Computed values

## C21H24O11 in P1
r2SCAN+rVV10 results
electrons per atom (filled shells, C 2p): 2.6
band centre from the valence band top (filled shells, C 2p): -4.86 eV
electrons per atom (filled shells, H 1s): 0.7
band centre from the valence band top (filled shells, H 1s): -4.82 eV
electrons per atom (filled shells, O 2p): 4.5
band centre from the valence band top (filled shells, O 2p): -3.50 eV

## HfPdGa in #189
r²SCAN results
electrons per atom (filled shells, Hf 5d): 2.9
band centre from the Fermi level (filled shells, Hf 5d): -2.83 eV
electrons per atom (filled shells, Pd 4d): 9.1
band centre from the Fermi level (filled shells, Pd 4d): -4.36 eV
electrons per atom (filled shells, Ga 4s): 1.1
band centre from the Fermi level (filled shells, Ga 4s): -7.16 eV

## V<sub>4</sub>GaC<sub>2</sub>Sb in #187
r²SCAN results
electrons per atom (filled shells, V 3d): 3.9
band centre from the Fermi level (filled shells, V 3d): -2.53 eV
electrons per atom (filled shells, Ga 4s): 1.2
band centre from the Fermi level (filled shells, Ga 4s): -6.34 eV
electrons per atom (filled shells, Ga 4p): 2.3
band centre from the Fermi level (filled shells, Ga 4p): -3.06 eV

## Sr<sub>6</sub>Mg<sub>5</sub>In in #65
r²SCAN results
electrons per atom (filled shells, In 5s): 1.7
band centre from the Fermi level (filled shells, In 5s): -5.01 eV
electrons per atom (filled shells, In 5p): 3.6
band centre from the Fermi level (filled shells, In 5p): -0.96 eV

## Tl3Sr2USe6 in C2/m, #12
r2SCAN+rVV10 results
electrons per atom (filled shells, Se 4p): 4.7
band centre from the valence band top (filled shells, Se 4p): -1.69 eV

## AgVBr<sub>4</sub> in #15
r2SCAN+U+rVV10 results
electrons per atom (filled shells, Ag 4d): 9.9
band centre from the valence band top (filled shells, Ag 4d): -2.27 eV
electrons per atom (filled shells, V 3d): 3.5
band centre from the valence band top (filled shells, V 3d): -1.99 eV
electrons per atom (filled shells, Br 4p): 5.4
band centre from the valence band top (filled shells, Br 4p): -2.55 eV

## C<sub>6</sub>H<sub>13</sub>N<sub>3</sub>O<sub>11</sub>P<sub>2</sub>Zn<sub>2</sub> in #2
r2SCAN+rVV10 results
electrons per atom (filled shells, N 2p): 3.7
band centre from the valence band top (filled shells, N 2p): -6.39 eV
electrons per atom (filled shells, H 1s): 0.5
band centre from the valence band top (filled shells, H 1s): -6.55 eV
electrons per atom (filled shells, Zn 3d): 9.9
band centre from the valence band top (filled shells, Zn 3d): -3.84 eV

## Ti<sub>3</sub>VGa<sub>2</sub> in #65
r²SCAN results
electrons per atom (filled shells, Ga 4p): 2.6
band centre from the Fermi level (filled shells, Ga 4p): -2.60 eV

## SrFePtO<sub>6</sub> in #149
r²SCAN results
electrons per atom (filled shells, Fe 3d): 5.7
band centre from the valence band top (filled shells, Fe 3d): -4.29 eV
electrons per atom (filled shells, Pt 5d): 7.3
band centre from the valence band top (filled shells, Pt 5d): -4.47 eV
electrons per atom (filled shells, O 2p): 4.9
band centre from the valence band top (filled shells, O 2p): -3.22 eV

## BaYAuTe<sub>3</sub> in #11
r2SCAN+rVV10 results
electrons per atom (filled shells, Ba 5p): 6.0
band centre from the valence band top (filled shells, Ba 5p): -13.71 eV
electrons per atom (filled shells, Y 4d): 1.9
electrons per atom (filled shells, Au 5d): 9.8
band centre from the valence band top (filled shells, Au 5d): -4.11 eV
electrons per atom (filled shells, Te 5s): 1.8

## YMg<sub>5</sub>In<sub>6</sub> in #71
r²SCAN results
electrons per atom (filled shells, Y 4d): 2.4
band centre from the Fermi level (filled shells, Y 4d): -1.98 eV
electrons per atom (filled shells, In 5s): 1.4
band centre from the Fermi level (filled shells, In 5s): -5.51 eV
electrons per atom (filled shells, In 5p): 2.7
band centre from the Fermi level (filled shells, In 5p): -2.80 eV

## CoPt<sub>9</sub>Al<sub>2</sub> in #123
r²SCAN results
electrons per atom (filled shells, Co 3d): 7.5
band centre from the Fermi level (filled shells, Co 3d): -3.06 eV
electrons per atom (filled shells, Pt 5d): 9.0
band centre from the Fermi level (filled shells, Pt 5d): -3.65 eV
electrons per atom (filled shells, Al 3p): 2.1
band centre from the Fermi level (filled shells, Al 3p): -5.11 eV

## NaGaWO<sub>5</sub> in #15
r²SCAN results
electrons per atom (filled shells, O 2p): 4.9
band centre from the valence band top (filled shells, O 2p): -2.20 eV

## Ir<sub>2</sub>PtZn<sub>4</sub> in #65
r²SCAN results
electrons per atom (filled shells, Ir 5d): 8.5
band centre from the Fermi level (filled shells, Ir 5d): -2.44 eV
electrons per atom (filled shells, Pt 5d): 9.4
band centre from the Fermi level (filled shells, Pt 5d): -3.13 eV
electrons per atom (filled shells, Zn 3d): 10
band centre from the Fermi level (filled shells, Zn 3d): -7.01 eV

## NiAuSn in #216
r²SCAN results
electrons per atom (filled shells, Ni 3d): 9.0
band centre from the Fermi level (filled shells, Ni 3d): -1.67 eV
electrons per atom (filled shells, Au 5d): 9.6
band centre from the Fermi level (filled shells, Au 5d): -4.85 eV
electrons per atom (filled shells, Sn 5s): 1.6
band centre from the Fermi level (filled shells, Sn 5s): -7.64 eV

## Ce<sub>2</sub>SeCl<sub>2</sub>F<sub>2</sub> in #166
r2SCAN+rVV10 results
electrons per atom (filled shells, Cl 3p): 5.4
band centre from the valence band top (filled shells, Cl 3p): -3.71 eV
electrons per atom (filled shells, F 2p): 5.4
band centre from the valence band top (filled shells, F 2p): -6.47 eV

## LaPd5Sn2 in Immm
r²SCAN results
electrons per atom (filled shells, La 5d): 1.9
band centre from the Fermi level (filled shells, La 5d): -2.40 eV
electrons per atom (filled shells, La 4f): 0.2
band centre from the Fermi level (filled shells, La 4f): -1.99 eV
electrons per atom (filled shells, Pd 4d): 9.3
band centre from the Fermi level (filled shells, Pd 4d): -3.04 eV

## Na<sub>2</sub>CaHfSe<sub>4</sub> in #10
r²SCAN results
electrons per atom (filled shells, Hf 5d): 2.5
electrons per atom (filled shells, Se 4p): 5.0
band centre from the valence band top (filled shells, Se 4p): -2.04 eV

## KCuHfF<sub>7</sub> in #63
r2SCAN+U results
electrons per atom (filled shells, F 2p): 5.6
band centre from the valence band top (filled shells, F 2p): -2.67 eV

## rhombohedral HoOF
r²SCAN results
electrons per atom (filled shells, Ho 5d): 1.1
band centre from the valence band top (filled shells, Ho 5d): -2.58 eV
electrons per atom (filled shells, O 2p): 4.9
band centre from the valence band top (filled shells, O 2p): -1.18 eV
electrons per atom (filled shells, F 2p): 5.6
band centre from the valence band top (filled shells, F 2p): -4.01 eV

## Cs5HgBi2 in C2/c
r2SCAN+rVV10 results
electrons per atom (filled shells, Cs 5p): 6.0
band centre from the valence band top (filled shells, Cs 5p): -10.60 eV
electrons per atom (filled shells, Hg 5d): 10
band centre from the valence band top (filled shells, Hg 5d): -7.45 eV
electrons per atom (filled shells, Bi 6s): 1.9
band centre from the valence band top (filled shells, Bi 6s): -10.23 eV

## Sc<sub>3</sub>Ag<sub>4</sub> in #139
r²SCAN results
electrons per atom (filled shells, Sc 3d): 1.9
band centre from the Fermi level (filled shells, Sc 3d): -1.49 eV
electrons per atom (filled shells, Ag 4d): 9.8
band centre from the Fermi level (filled shells, Ag 4d): -5.22 eV

## Na2CeGeSe4 in P2/m, #10
r2SCAN+rVV10 results
electrons per atom (filled shells, Se 4p): 4.6
band centre from the valence band top (filled shells, Se 4p): -2.10 eV

## La<sub>4</sub>BiAs<sub>2</sub>Se in #10
r2SCAN+rVV10 results
electrons per atom (filled shells, La 5d): 2.0
electrons per atom (filled shells, La 4f): 0.2
band centre from the Fermi level (filled shells, La 4f): -2.05 eV
electrons per atom (filled shells, Bi 6s): 1.5
band centre from the Fermi level (filled shells, Bi 6s): -10.65 eV
electrons per atom (filled shells, Bi 6p): 3.6